Simulation summary

According to r2SCAN, monoclinic Y₄Rh₄Ge₃ [C2/c] has an energy of formation of -1.02 eV per atom.
According to r2SCAN+rVV10, orthorhombic Cs₅SbSe₄Cl₂ [Amm2] has an energy of formation of -1.43 eV per atom.
According to r2SCAN, tetragonal Ba₄GeP [I4₁/amd] has an energy of formation of -0.83 eV per atom.
According to r2SCAN, rhombohedral NiPt₂Cu [R3̄m] has an energy of formation of -0.13 eV per atom.
According to r2SCAN, CaLa6Co3 [P21/m] has an energy of formation of 0.06 eV per atom.
According to r2SCAN+rVV10, tetragonal YBiTe [P4/nmm] has an energy of formation of -1.20 eV per atom.
According to r2SCAN+U+rVV10, Na2Co(H2P2O7)2·4H2O [P21/m] has an energy of formation of -1.75 eV per atom.
According to r2SCAN+rVV10, cubic Fr₂RbAsCl₆ [Fm3̄m] has an energy of formation of -1.75 eV per atom.
According to r2SCAN+rVV10, monoclinic MgGa₂I₈ [C2/m] has an energy of formation of -0.72 eV per atom.
According to r2SCAN+rVV10, C8H14I2N2 [Cmce] has an energy of formation of -0.17 eV per atom.
According to r2SCAN+rVV10, Ba6As2NTe [P21/c] has an energy of formation of -1.20 eV per atom.
According to r2SCAN, tetragonal LiEu₂ [I4/mmm] has an energy of formation of 0.01 eV per atom.
At the r2SCAN level, PdCrGeO6 [P42nm] shows an energy of formation of -1.46 eV per atom.
At the r2SCAN level, tetragonal Sr₂PdAu₃Zn₄ [P4̄m2] shows an energy of formation of -0.56 eV per atom.
According to r2SCAN+rVV10, Cs3Li2CeCl9 [P-3m1] has an energy of formation of -2.33 eV per atom.
According to r2SCAN, orthorhombic Zr₅Ir₆Zn [Immm] has an energy of formation of -0.83 eV per atom.
According to r2SCAN+rVV10, rhombohedral AcNb₆Cl₁₈ [R3̄] has an energy of formation of -1.81 eV per atom.
At the r2SCAN+U+rVV10 level, trigonal RbMnSbI₆ [P312] shows an energy of formation of -0.80 eV per atom.
According to r2SCAN, cubic V₂CrCo₃Ga₂ [Pn3̄m] has an energy of formation of -0.25 eV per atom.
According to r2SCAN+rVV10, orthorhombic SrYAuTe₃ [Pnma] has an energy of formation of -1.39 eV per atom.
At the r2SCAN level, monoclinic Pt₃BiSbSe₂ [C2/m] shows an energy of formation of -0.36 eV per atom.
At the r2SCAN level, monoclinic Ba₃CuGa₃ [C2/m] shows an energy of formation of -0.34 eV per atom.
According to r2SCAN+rVV10, trigonal Y₂H₂BrCl₃ [P3m1] has an energy of formation of -2.02 eV per atom.
At the r2SCAN+rVV10 level, CuGaTe4Cl4 [P21/c] shows an energy of formation of -0.73 eV per atom.